tetragonal Pd2Tm5Sb (space group I4/mcm), hydrogen in an interstitial position by r2SCAN (remark: 4f moments left out) -> binding energy of one added H atom 1.06 eV, volume that one added H atom takes up 1.2 Å³, change of the cell's net moment with one H atom added 0.00 μB
negatively charged NV center with a back carbon atom in cubic SiC strained by (−1.7%, −0.3%, 0%) by r2SCAN energies of spin-polarised determinants -> zero-spin state above the triplet 0.13 eV
Lu2SnSe4 (space group Fd-3m) by r2SCAN+rVV10 -> formation energy -1.5 eV/atom
MgCd (space group Pmma), (100) surface by RPBE (remark: relaxed again to a volume 8% larger than its try's) -> adsorption energy of Cl by RPBE -1.36 eV